Computed values

compound  space group  system  method  transition level above valence band (+1/0) [eV]  transition level below conduction band (+1/0) [eV]  transition level above valence band (0/-1) [eV]  transition level below conduction band (0/-1) [eV]
Ba2(BO3)Br  #164  Br vacancy (V_Br)  r2SCAN with HSE06 band edges  3.13  1.76  4.36  0.52